DFT results

## ordered Cd<sub>0.8</sub>Hg<sub>0.2</sub>O(1 0 0) surface (space group C2/m), thickness t = 19.3 Å
optPBE-vdW results
E<sub>vac</sub> − E<sub>F</sub>: 5.01 eV